Simulation summary

Calculations on CsCuF6Sc (space group P312) with HLE17 yield a maximum atom-resolved spin moment of 0.711 μB.

With DFT (PBEsol), we obtain for N2NbTa (space group P-3m1) (+1.5% equibiaxial strain in (11-20), other strain components zero) an electronic density of states near the Fermi level (within about 0.2 eV) of 0.266 states/eV per atom, a strain energy per atom of 11.38 meV per atom and a half-trace of the in-plane stress tensor (compression negative) of 11.79 GPa.

Calculations on In4Ga3AlSb8 (space group P-4m2) with DFT-LDA yield a calculated energy band gap of 0.00 eV.

With DFT (r2SCAN), we obtain for AgGa2IS3 (space group Cm) a θ_D from elastic constants of 229.6 K.

With PET-OMAD-S (machine-learned potential), we obtain for HgSnSr2 (space group Pm-3m) a formation energy of -0.63 eV/atom.

Calculations on Ba2SnZn2 (space group C2/c) with DFT (r2SCAN) yield a K_0 of 31 GPa.

With LDA (VWN), we obtain for B2 MnNi a calculated energy band gap of 0.00 eV. Measurements on MnNi (L1_0, P4/mmm) find a band gap of 0 eV (a metal, no gap).

Calculations on Li2Nb2O7Sr (space group I4/mmm) with DD-r2SCANH yield a calculated E_g (direct) of 4.111 eV.